Simulation summary

| crystal | space group | case | functional | volume [Å³ per atom] |
|---|---|---|---|---|
| Al2SeS | P-6m2 | - | PET-OMAD-S+D3(BJ) (machine-learned potential) | 21.9 |
| rhombohedral Pd3Ni4 | #160 | ferromagnetic (11-20) planes stacked antiferromagnetically | PBEsol | 12.3 |
| tetragonal ordered Hf0.5Ti0.5SiO4 | #119 | - | PBE | 10.5 |
| orthorhombic Ga3P2As | #44 | uniaxial strain ∥ [001]: -2.4% | PET-OMAD-S+D3(BJ) (machine-learned potential) | 20.2 |